MgGe$_{2}$Bi$_{2}$ in P3
functional: r2SCAN+rVV10
formation enthalpy: 0.0 eV per atom

AlYSr$_{2}$O$_{5}$ in P2$_{1}$/c
functional: r²SCAN
formation enthalpy: -3.4 eV per atom

Sr2HgPb in P4/mmm
functional: r²SCAN
formation enthalpy: -0.7 eV per atom

cobalt dioxide in Pbcn
functional: r2SCAN+U
formation enthalpy: -0.9 eV per atom

AlPON$_{2}$ in C2/c
functional: r²SCAN
formation enthalpy: -1.6 eV per atom

GaSiO2 in C2
functional: r²SCAN
formation enthalpy: -2.2 eV per atom

Ir$_{2}$CoTe$_{4}$ in Fd$\bar{3}$m
functional: r²SCAN
formation enthalpy: -0.2 eV per atom

V$_{4}$Nb$_{4}$Sr$_{5}$K$_{3}$O$_{24}$ in C2
functional: r²SCAN
formation enthalpy: -3.0 eV per atom

Ta$_{5}$Ge in I$\bar{4}$
functional: r²SCAN
formation enthalpy: -0.1 eV per atom

PbCa$_{4}$Te$_{5}$ in I4/m
functional: r2SCAN+rVV10
formation enthalpy: -1.6 eV per atom

BaNiC in P-3m1
functional: r²SCAN
formation enthalpy: 0.0 eV per atom

PtIr2O6 in Pmn21
functional: r²SCAN
formation enthalpy: -0.8 eV per atom

Al$_{2}$InMn in I4/mmm
functional: r²SCAN
formation enthalpy: 0.0 eV per atom

Co$_{4}$Mo$_{3}$MgGe$_{4}$ in P$\bar{4}$3m
functional: r2SCAN+rVV10
formation enthalpy: -0.2 eV per atom

Zn2In2NbN5 in P1
functional: r²SCAN
formation enthalpy: -0.4 eV per atom

V$_{2}$Hf$_{4}$Sc$_{2}$Sr$_{7}$As$_{2}$O$_{17}$ in I4/mmm
functional: r²SCAN
formation enthalpy: -3.2 eV per atom